DFT results

LiBaNpO<sub>5</sub> (#15) by r²SCAN shifted to the HSE06 gap+SOC -> calculated onset above band gap 0.15 eV, onset of direct absorption at 10 per μm 4.06 eV, direct absorption at 589 nm 0.00 per μm, efficiency of an ideal solar cell 0.5 μm thick by direct absorption 5.8 %
ordered W<sub>0.5</sub>Mo<sub>0.5</sub>Se<sub>2</sub> (#187) by r²SCAN+rVV10 shifted to the HSE06 gap -> calculated onset above band gap 0.45 eV, onset of direct absorption at 10 per μm 1.99 eV, direct absorption at 589 nm 13 per μm, efficiency of an ideal solar cell 0.5 μm thick by direct absorption 18.4 %
Ba2UNpS6 (P21/c) by r²SCAN+rVV10 shifted to the HSE06 gap -> calculated onset above band gap 0.04 eV, onset of direct absorption at 10 per μm 1.31 eV, direct absorption at 589 nm 12 per μm, efficiency of an ideal solar cell 0.5 μm thick by direct absorption 30.6 %
V<sub>3</sub>W(PO<sub>4</sub>)<sub>6</sub> (#1) by r²SCAN+U shifted to the HSE06 gap -> calculated onset above band gap 0.00 eV, onset of direct absorption at 10 per μm 2.99 eV, direct absorption at 589 nm 0.00 per μm, efficiency of an ideal solar cell 0.5 μm thick by direct absorption 7.0 %
PuCl<sub>4</sub>F (#87) by r²SCAN+rVV10 shifted to the HSE06 gap -> calculated onset above band gap 0.17 eV, onset of direct absorption at 10 per μm 2.60 eV, direct absorption at 589 nm 0.00 per μm, efficiency of an ideal solar cell 0.5 μm thick by direct absorption 15.7 %
RaMn<sub>2</sub>As<sub>2</sub> (#139) by r²SCAN+rVV10 shifted to the HSE06 gap -> calculated onset above band gap 0.27 eV, onset of direct absorption at 10 per μm 2.02 eV, direct absorption at 589 nm 16 per μm, efficiency of an ideal solar cell 0.5 μm thick by direct absorption 24.9 %
Ba<sub>2</sub>CaP<sub>2</sub> (#14) by r²SCAN+rVV10 shifted to the HSE06 gap -> calculated onset above band gap 0.13 eV, onset of direct absorption at 10 per μm 2.51 eV, direct absorption at 589 nm 0.00 per μm, efficiency of an ideal solar cell 0.5 μm thick by direct absorption 16.0 %
SnB<sub>2</sub>S<sub>4</sub> (#14) by r²SCAN shifted to the HSE06 gap -> calculated onset above band gap 0.37 eV, onset of direct absorption at 10 per μm 3.11 eV, direct absorption at 589 nm 0.00 per μm, efficiency of an ideal solar cell 0.5 μm thick by direct absorption 6.6 %